{"formula": "In3Ga3AlBN8", "sg": "Cm", "xc": "r2SCAN+rVV10", "remark": "doubtful: it includes the strain energy of another functional's geometry", "mixing energy relative to In₃Ga₃Al₂N₈ and In₃Ga₃B₂N₈ in the Cm structure [meV/atom]": 41.04}